Task: estimate the r²SCAN+rVV10 result for vacancy-compensated Ga-doped Pca2₁ Hf₀.₇₅Zr₀.₂₅O₂, Ga on 6.25% of cation sites and vacancies on 1.56% of O sites (stress-free, one SQS (Hf₂₃Zr₇Ga₂O₆₃), homogeneous switching, polar layers become spacers and spacers become polar) (remark: this method missed its lab check; another path to the same state is lower; real films switch at far lower fields).
Answer: intrinsic coercive field from the path's steepest slope (forward) 15.1 MV/cm and intrinsic coercive field from the path's steepest slope (backward) 11.1 MV/cm

Task: estimate the r2SCAN result for vacancy-compensated Sr-doped Pca2₁ Hf₀.₇₅Zr₀.₂₅O₂, Sr on 3.12% of cation sites and vacancies on 1.56% of O sites (stress-free, one SQS (Hf₂₃Zr₈SrO₆₃), homogeneous switching, polar layers become spacers and spacers become polar) (remark: the same calculation in r2SCAN+rVV10 missed its lab check; another path to the same state is lower; real films switch at far lower fields).
Answer: intrinsic coercive field from the path's steepest slope (forward) 13.0 MV/cm and intrinsic coercive field from the path's steepest slope (backward) 12.1 MV/cm

Task: estimate the PBEsol result for polar orthorhombic (Pca21) HfO2 with Ca on 3.12% of the cation sites and Mo on 3.12% of the cation sites (stress-free, one quasi-random Hf30CaMoO64 cell, uniform polarization reversal with the polar and spacer layers swapping roles) (remark: the same calculation in r2SCAN+rVV10 missed its lab check; another path to the same state is lower; real films switch at far lower fields).
Answer: intrinsic coercive field from the path's steepest slope (forward) 12.3 MV/cm and intrinsic coercive field from the path's steepest slope (backward) 12.9 MV/cm

Task: estimate the r²SCAN+rVV10 result for polar orthorhombic (Pca21) ZrO₂ with La on 6.25% of the cation sites and F on 3.12% of the anion sites (zero external stress, single Zr₃₀La₂O₆₂F₂ SQS cell, concerted ferroelectric switching by O migration across the cation layers via Pbcm) (remark: this method missed its lab check; real films switch at far lower fields).
Answer: intrinsic coercive field from the path's steepest slope (forward) 14.1 MV/cm and intrinsic coercive field from the path's steepest slope (backward) 13.4 MV/cm

Q: What does r²SCAN+rVV10 give for wurtzite AlN with Ti on 2.08% of the cation sites and C on 2.08% of the anion sites (zero pressure, single Al₄₇TiCN₄₇ SQS realization, uniform (no nucleation or domain walls) switching through the layered hexagonal structure) (remark: this method missed its lab check; real films switch at far lower fields)?
A: The intrinsic coercive field from the path's steepest slope (forward) is 29.9 MV/cm and the intrinsic coercive field from the path's steepest slope (backward) is 28.8 MV/cm.

Task: estimate the LDA result for polar orthorhombic (Pca21) Hf₀.₅Zr₀.₅O₂ with Ba on 6.25% of the cation sites and Ta on 12.5% of the cation sites (zero external stress, single Hf₁₃Zr₁₃Ta₄Ba₂O₆₄ SQS cell, concerted ferroelectric switching by O migration across the cation layers via Pbcm) (remark: the same calculation in r2SCAN+rVV10 missed its lab check; real films switch at far lower fields).
Answer: intrinsic coercive field from the path's steepest slope (forward) 15.0 MV/cm and intrinsic coercive field from the path's steepest slope (backward) 16.4 MV/cm

Q: What does LDA give for polar orthorhombic (Pca21) ZrO2 with Sr on 3.12% of the cation sites and Mo on 3.12% of the cation sites (stress-free, one quasi-random Zr30SrMoO64 cell, uniform polarization reversal through the tetragonal structure) (remark: the same calculation in r2SCAN+rVV10 missed its lab check; real films switch at far lower fields)?
A: The intrinsic coercive field from the path's steepest slope (forward) is 8.4 MV/cm and the intrinsic coercive field from the path's steepest slope (backward) is 9.2 MV/cm.

Task: estimate the r²SCAN+rVV10 result for polar orthorhombic (Pca21) ZrO₂ with Mg on 3.12% of the cation sites and Nb on 6.25% of the cation sites (σ = 0, Zr₂₉Nb₂MgO₆₄ SQS (one configuration), homogeneous P reversal through P4_2/nmc) (remark: this method missed its lab check; real films switch at far lower fields).
Answer: intrinsic coercive field from the path's steepest slope (forward) 9.1 MV/cm and intrinsic coercive field from the path's steepest slope (backward) 9.5 MV/cm

Q: What does PBEsol give for polar orthorhombic (Pca21) HfO2 with Y on 6.25% of the cation sites and Mo on 3.12% of the cation sites (stress-free, one quasi-random Hf29Y2MoO64 cell, uniform polarization reversal with oxygen crossing the cation planes, through Pbcm) (remark: the same calculation in r2SCAN+rVV10 missed its lab check; real films switch at far lower fields)?
A: The intrinsic coercive field from the path's steepest slope (forward) is 18.5 MV/cm and the intrinsic coercive field from the path's steepest slope (backward) is 18.6 MV/cm.

Q: What does r²SCAN+rVV10 give for Ca-Si co-doped wurtzite GaN with 8.33% Ca and 8.33% Si on the cation sites ((0001) thin film, in-plane biaxial strain +2%, one Ga₄₀Ca₄Si₄N₄₈ quasirandom supercell, homogeneous ferroelectric switching along the path through the planar h-BN-like configuration) (remark: this method missed its lab check; real films switch at far lower fields)?
A: The intrinsic coercive field from the path's steepest slope (forward) is 36.0 MV/cm and the intrinsic coercive field from the path's steepest slope (backward) is 34.5 MV/cm.

Q: What does r²SCAN+rVV10 give for polar orthorhombic (Pca21) ZrO₂ with Sr on 3.12% of the cation sites and Nb on 6.25% of the cation sites (σ = 0, Zr₂₉Nb₂SrO₆₄ SQS (one configuration), homogeneous P reversal through P4_2/nmc) (remark: this method missed its lab check; real films switch at far lower fields)?
A: The intrinsic coercive field from the path's steepest slope (forward) is 10.1 MV/cm and the intrinsic coercive field from the path's steepest slope (backward) is 9.2 MV/cm.

Task: estimate the PBEsol result for polar orthorhombic (Pca21) HfO₂ with Y on 6.25% of the cation sites and V on 6.25% of the cation sites (stress-free, one SQS (Hf₂₈Y₂V₂O₆₄), homogeneous switching, polar layers become spacers and spacers become polar) (remark: the same calculation in r2SCAN+rVV10 missed its lab check; another path to the same state is lower; real films switch at far lower fields).
Answer: intrinsic coercive field from the path's steepest slope (forward) 11.0 MV/cm and intrinsic coercive field from the path's steepest slope (backward) 10.8 MV/cm

Q: What does PBEsol give for vacancy-compensated La-doped Pca2₁ HfO₂, La on 6.25% of cation sites and vacancies on 1.56% of O sites ((111)-oriented film at 0% epitaxial strain, biaxial, one Hf₃₀La₂O₆₃ special quasirandom structure, uniform switching in which polar layers become spacers and vice versa) (remark: the same calculation in r2SCAN+rVV10 missed its lab check; another path to the same state is lower; real films switch at far lower fields)?
A: The intrinsic coercive field from the path's steepest slope (forward) is 14.1 MV/cm and the intrinsic coercive field from the path's steepest slope (backward) is 7.0 MV/cm.

Task: estimate the r2SCAN result for vacancy-compensated La-doped Pca2₁ Hf₀.₂₅Zr₀.₇₅O₂, La on 6.25% of cation sites and vacancies on 1.56% of O sites (σ = 0, Zr₂₃Hf₇La₂O₆₃ SQS (one configuration), homogeneous P reversal through P4_2/nmc) (remark: the same calculation in r2SCAN+rVV10 missed its lab check; real films switch at far lower fields).
Answer: intrinsic coercive field from the path's steepest slope (forward) 8.0 MV/cm and intrinsic coercive field from the path's steepest slope (backward) 4.3 MV/cm

Task: estimate the LDA result for Zn-Zr co-doped wurtzite AlN with 8.33% Zn and 8.33% Zr on the cation sites ((0001) thin film, in-plane biaxial strain -1%, one Al₄₀Zn₄Zr₄N₄₈ quasirandom supercell, homogeneous ferroelectric switching along the path through the planar h-BN-like configuration) (remark: the same calculation in r2SCAN+rVV10 missed its lab check; real films switch at far lower fields).
Answer: intrinsic coercive field from the path's steepest slope (forward) 33.4 MV/cm and intrinsic coercive field from the path's steepest slope (backward) 33.7 MV/cm

Task: estimate the r2SCAN result for the polar orthorhombic Pca21 phase of HfO₂ codoped with nitrogen on 1.56% and hydrogen on 1.56% of the anion sites (homogeneous switching, Pca2_1 → Pbcm → Pca2_1 with O crossing the cation planes, stress-free Hf₃₂O₆₂NH cell) (remark: the same calculation in r2SCAN+rVV10 missed its lab check; real films switch at far lower fields).
Answer: intrinsic coercive field from the path's steepest slope (forward) 19.9 MV/cm and intrinsic coercive field from the path's steepest slope (backward) 19.9 MV/cm

Task: estimate the r²SCAN+rVV10 result for polar orthorhombic (Pca21) ZrO2 with C on 1.56% of the anion sites and compensating vacancies on 1.56% of the O sites (stress-free, Zr32CO62 cell, uniform polarization reversal with the polar and spacer layers swapping roles) (remark: this method missed its lab check; real films switch at far lower fields).
Answer: intrinsic coercive field from the path's steepest slope (forward) 6.4 MV/cm and intrinsic coercive field from the path's steepest slope (backward) 5.3 MV/cm

Task: estimate the LDA result for polar orthorhombic (Pca21) HfO2 with Tb on 12.5% of the cation sites and compensating vacancies on 3.12% of the O sites (stress-free, one quasi-random Hf28Tb4O62 cell, uniform polarization reversal with the polar and spacer layers swapping roles) (remark: the same calculation in r2SCAN+rVV10 missed its lab check; real films switch at far lower fields).
Answer: intrinsic coercive field from the path's steepest slope (forward) 8.3 MV/cm and intrinsic coercive field from the path's steepest slope (backward) 2.9 MV/cm

Q: What does r²SCAN+rVV10 give for polar orthorhombic (Pca21) Hf0.5Zr0.5O2 with Al on 6.25% of the cation sites and F on 3.12% of the anion sites (stress-free, one quasi-random Hf15Zr15Al2O62F2 cell, uniform polarization reversal with the polar and spacer layers swapping roles) (remark: this method missed its lab check; another path to the same state is lower; real films switch at far lower fields)?
A: The intrinsic coercive field from the path's steepest slope (forward) is 12.7 MV/cm and the intrinsic coercive field from the path's steepest slope (backward) is 9.2 MV/cm.

Q: What does LDA give for Zn-Ge co-doped wurtzite AlN with 16.7% Zn and 16.7% Ge on the cation sites (zero pressure, single Al₃₂Zn₈Ge₈N₄₈ SQS realization, uniform (no nucleation or domain walls) switching through the layered hexagonal structure) (remark: the same calculation in r2SCAN+rVV10 missed its lab check; real films switch at far lower fields)?
A: The intrinsic coercive field from the path's steepest slope (forward) is 35.8 MV/cm and the intrinsic coercive field from the path's steepest slope (backward) is 35.1 MV/cm.

Task: estimate the r2SCAN result for polar orthorhombic (Pca21) HfO₂ with S on 1.56% of the anion sites (uniform P → −P switching, polar ↔ spacer layer conversion, unstressed Hf₃₂O₆₃S cell) (remark: the same calculation in r2SCAN+rVV10 missed its lab check; real films switch at far lower fields).
Answer: intrinsic coercive field from the path's steepest slope (forward) 14.9 MV/cm and intrinsic coercive field from the path's steepest slope (backward) 17.1 MV/cm

Task: estimate the r2SCAN result for polar orthorhombic (Pca21) ZrO2 with Sc on 3.12% of the cation sites and H on 1.56% of the anion sites (stress-free, one quasi-random Zr31ScO63H cell, uniform polarization reversal with the polar and spacer layers swapping roles) (remark: the same calculation in r2SCAN+rVV10 missed its lab check; another path to the same state is lower; real films switch at far lower fields).
Answer: intrinsic coercive field from the path's steepest slope (forward) 14.6 MV/cm and intrinsic coercive field from the path's steepest slope (backward) 13.0 MV/cm

Task: estimate the r2SCAN result for Mg-Hf co-doped wurtzite GaN with 8.33% Mg and 8.33% Hf on the cation sites ((0001) thin film, in-plane biaxial strain 0%, one Ga₄₀Mg₄Hf₄N₄₈ quasirandom supercell, homogeneous ferroelectric switching along the path through the planar h-BN-like configuration) (remark: the same calculation in r2SCAN+rVV10 missed its lab check; real films switch at far lower fields).
Answer: intrinsic coercive field from the path's steepest slope (forward) 35.3 MV/cm and intrinsic coercive field from the path's steepest slope (backward) 35.0 MV/cm

Task: estimate the r²SCAN+rVV10 result for polar orthorhombic (Pca21) Hf₀.₅Zr₀.₅O₂ with Ba on 6.25% of the cation sites and W on 6.25% of the cation sites (zero external stress, single Hf₁₄Zr₁₄Ba₂W₂O₆₄ SQS cell, concerted ferroelectric switching by O migration across the cation layers via Pbcm) (remark: this method missed its lab check; real films switch at far lower fields).
Answer: intrinsic coercive field from the path's steepest slope (forward) 14.9 MV/cm and intrinsic coercive field from the path's steepest slope (backward) 11.7 MV/cm